Computed values

[the study of a defect (r2SCAN, against HSE06's band edges, with one trapped carrier's self-interaction removed)] LaYO2(O2) [Cm], Mg on Y's site: defect formation enthalpy at mid-gap EF under the growth conditions most favourable to the defect = 0.36 eV
[DFT-r2SCAN] trigonal Fe₂Si₃ (iron silicide) [P-3m1, #164]: E_f = -0.17 eV/atom
[DFT-r2SCAN] triclinic Rb₈Li₈Mg₇CrO₁₆ [P1, #1]: bulk elastic modulus = 52 GPa
[DFT-r2SCAN] cubic MgCr₂Se₄ (magnesium chromium selenide) [Fd-3m, #227]: minimum swap energy ΔE_swap over pairs of unlike atoms = 1.43 eV
[r2SCAN+rVV10] spinel zinc gallate: average electron effective mass = 0.27 m₀
[DFT-r2SCAN] HgPdP2O7 [C2/c]: density ρ = 5.23 g/cm3, E_compound − E_competing phases = -5 meV/atom, cohesive energy = 4.50 eV/atom
[r2SCAN+D4] monoclinic UBr₃F [C2/m, #12]: V/N = 30.4 Å^3/atom
[r2SCAN+U] triclinic Li₂Zn₂Mo₃O₁₂ (lithium zinc molybdenum oxide) [P-1, #2]: E_f = -2.01 eV/atom
[the study of adsorption in HSE06 (starting from r2SCAN's structures)] tetragonal MgCdGe₂P₄(100) surface [I-4, #82]: oxygen adsorption energy calculated with the HSE06 hybrid functional = -0.16 eV, sulfur adsorption energy calculated with the HSE06 hybrid functional = -1.14 eV, oxygen adsorption energy minus sulfur adsorption energy with the HSE06 hybrid functional = 0.98 eV
[DFT-HSE06] Ba4HfSb4 [P-43n]: theoretical electronic band gap = 1.52 eV
[DFT-r2SCAN] orthorhombic Hf₄ZnN₂ (hafnium zinc nitride) [Cmcm, #63]: V/N = 14.9 Å^3/atom
[RPBE] Mn5Co3 [Cmmm], (100) surface: RPBE adsorption energy of O = -1.05 eV, RPBE adsorption energy of C = 1.11 eV, RPBE adsorption energy of C relative to that of O = 2.16 eV